Calculated properties

[r2SCAN] Y2Ru3RhSi4 (space group P-4m2): 4d orbital population per Y atom (occupied states) = 2.0, occupied Y 4d band centre relative to EF = -2.79 eV, 4d orbital population per Ru atom (occupied states) = 7.5, occupied Ru 4d band centre relative to EF = -2.57 eV, 4d orbital population per Rh atom (occupied states) = 8.4, occupied Rh 4d band centre relative to EF = -3.31 eV
[r²SCAN+U] monoclinic Rb2MoCl2F4 (space group C2/m): 2p orbital population per F atom (occupied states) = 5.6, occupied F 2p band centre relative to the VBM = -3.93 eV
[r2SCAN] tetragonal NiPt3Cu2 (space group P4/mmm): 3d orbital population per Ni atom (occupied states) = 8.7, occupied Ni 3d band centre relative to EF = -2.30 eV, 5d orbital population per Pt atom (occupied states) = 9.1, occupied Pt 5d band centre relative to EF = -3.29 eV, 3d orbital population per Cu atom (occupied states) = 9.7, occupied Cu 3d band centre relative to EF = -2.42 eV
[r²SCAN+rVV10] K2PbCl4 (space group Pbam): 3p orbital population per K atom (occupied states) = 6.0, occupied K 3p band centre relative to the VBM = -11.90 eV, 6s orbital population per Pb atom (occupied states) = 2.0, occupied Pb 6s band centre relative to the VBM = -5.93 eV, 6p orbital population per Pb atom (occupied states) = 1.2, 3p orbital population per Cl atom (occupied states) = 5.6
[r2SCAN] tetragonal La2Ag3In4Al (space group P-4m2): 5d orbital population per La atom (occupied states) = 2.1, occupied La 5d band centre relative to EF = -1.85 eV, 4f orbital population per La atom (occupied states) = 0.1, occupied La 4f band centre relative to EF = -1.32 eV, 4d orbital population per Ag atom (occupied states) = 9.7, occupied Ag 4d band centre relative to EF = -5.18 eV
[r²SCAN+rVV10] monoclinic Cu2HgGeTeSe3 (space group Cm): 3d orbital population per Cu atom (occupied states) = 9.8, occupied Cu 3d band centre relative to EF = -2.23 eV, 5d orbital population per Hg atom (occupied states) = 10, occupied Hg 5d band centre relative to EF = -7.41 eV, 4s orbital population per Ge atom (occupied states) = 1.4, occupied Ge 4s band centre relative to EF = -10.02 eV
[r2SCAN] orthorhombic Ca2MgIn3 (space group Fmmm): 5s orbital population per In atom (occupied states) = 1.3, occupied In 5s band centre relative to EF = -5.74 eV, 5p orbital population per In atom (occupied states) = 2.9, occupied In 5p band centre relative to EF = -2.18 eV
[r²SCAN+rVV10] C32H20Cl4F6N4NiS2 (space group P-1): 2p orbital population per N atom (occupied states) = 3.6, occupied N 2p band centre relative to the VBM = -2.69 eV, 1s orbital population per H atom (occupied states) = 0.7, occupied H 1s band centre relative to the VBM = -6.27 eV, 3d orbital population per Ni atom (occupied states) = 8.6, occupied Ni 3d band centre relative to the VBM = -1.11 eV
[r2SCAN] monoclinic AgBiP2O7 (space group P21/c): 4d orbital population per Ag atom (occupied states) = 9.9, occupied Ag 4d band centre relative to the VBM = -0.96 eV, 6s orbital population per Bi atom (occupied states) = 1.9, occupied Bi 6s band centre relative to the VBM = -8.75 eV, 6p orbital population per Bi atom (occupied states) = 1.2, occupied Bi 6p band centre relative to the VBM = -5.46 eV
[r²SCAN+rVV10] tetragonal Cs2Hg2CrBr4 (space group I4/mmm): 4p orbital population per Br atom (occupied states) = 5.6, occupied Br 4p band centre relative to the VBM = -3.31 eV
[r2SCAN] tetragonal Ta14V (space group P42/mnm): 5d orbital population per Ta atom (occupied states) = 4.0, occupied Ta 5d band centre relative to EF = -1.80 eV, 3d orbital population per V atom (occupied states) = 3.9, occupied V 3d band centre relative to EF = -1.29 eV
[r2SCAN] LaCuTa2O7Cl (space group P4/mmm): 5d orbital population per La atom (occupied states) = 1.1, occupied La 5d band centre relative to the VBM = -3.91 eV, 4f orbital population per La atom (occupied states) = 0.2, occupied La 4f band centre relative to the VBM = -2.81 eV, 3d orbital population per Cu atom (occupied states) = 9.2, occupied Cu 3d band centre relative to the VBM = -2.21 eV
[r²SCAN+rVV10] triclinic CH6Br3MnP (space group P1): 4p orbital population per Br atom (occupied states) = 5.6, occupied Br 4p band centre relative to the VBM = -2.13 eV
[r2SCAN] monoclinic Zr2CuGe2 (space group C2/m): 4d orbital population per Zr atom (occupied states) = 3.2, occupied Zr 4d band centre relative to EF = -2.12 eV, 3d orbital population per Cu atom (occupied states) = 9.7, occupied Cu 3d band centre relative to EF = -3.86 eV, 4s orbital population per Ge atom (occupied states) = 1.3, occupied Ge 4s band centre relative to EF = -9.40 eV
[r2SCAN] tetragonal Y5PSe4 (space group I4/mmm): 4d orbital population per Y atom (occupied states) = 2.1, 3p orbital population per P atom (occupied states) = 4.0, occupied P 3p band centre relative to EF = -3.49 eV, 4p orbital population per Se atom (occupied states) = 4.6, occupied Se 4p band centre relative to EF = -5.13 eV
[r2SCAN] trigonal Hf2Zr3N4 (space group P-3m1): 5d orbital population per Hf atom (occupied states) = 2.3, occupied Hf 5d band centre relative to EF = -4.78 eV, 4d orbital population per Zr atom (occupied states) = 2.7, occupied Zr 4d band centre relative to EF = -2.64 eV, 2p orbital population per N atom (occupied states) = 4.1, occupied N 2p band centre relative to EF = -5.42 eV